Computed values

formula  symmetry  functional  formation energy per atom [eV/atom]
La2Cu4Ge3As  P4mm  r²SCAN  -0.64